First-principles data

PBEsol on HSE06 geometries gives the (Sc_Al–Nᵢ) defect complex in AlN (charge +1, spin 1, about Cs symmetry, nucleus: Al with 4 N at 1.83 to 1.86 Å, 1.83 Å from the atom with the most spin) (remark: the isotropic part lacks core polarization) an isotropic component of the aluminum-27 hyperfine interaction of 13.9 MHz and a ²⁷Al anisotropic hyperfine constant b (A∥ = a + 2b) of 4.57 MHz.
DD-PBE0 on HSE06 geometries predicts that the (C_Al–Ge_Al) defect complex in sapphire (Al₂O₃) (charge +1, spin 1/2, about C3 symmetry, nucleus: Al with 6 O at 1.88 to 1.96 Å, 2.75 Å from the atom with the most spin) (remark: the isotropic part lacks core polarization) has an isotropic component of the aluminum-27 hyperfine interaction of -7.32 MHz and a ²⁷Al anisotropic hyperfine constant b (A∥ = a + 2b) of 1.55 MHz.